Calculated properties

compound; functional; log10(k_1/s⁻¹), forward step, T = 200 °C; log10(k_1/s⁻¹), forward step, T = 300 °C; log10(k_1/s⁻¹), forward step, T = 400 °C; log10 k_b (s⁻¹ per site, unit coverages) at 300 °C
surface dissociation step CCHCHC(ad) → 2 CHC(ad) on ruthenium(10-11); harmonic transition-state theory on RPBE//rev-vdW-DF2; -1.7; 1.0; 2.9; 1.1